Simulation summary

DFT (PBEsol) gives a single Rh adatom at an A-type step on Rh(111) with Si in every other edge site (remark: the adatom is metastable, as it's lower once it enters or rearranges the surface; the added element's arrangement is assumed) a step-foot site energy referenced to the terrace of -1.461 eV. r²SCAN+rVV10 gives a single Ru atom adsorbed at an A-type, square-microfaceted step of Cu(111) (remark: the adatom is metastable, as it's lower once it enters or rearranges the surface) a step-foot site energy referenced to the terrace of -0.979 eV.